First-principles data

We ran r²SCAN on BiMg₂O₄ in P222₁, orthorhombic and found that its density ρ is 6.00 g/cc, its decomposition energy (negative if stable) is 95 meV atom⁻¹ and its E_coh per atom is 4.52 eV atom⁻¹.

When YRh₄Ge₆ in I4̄2m, tetragonal is calculated with r²SCAN, the calculated bandgap energy is 0.00 eV.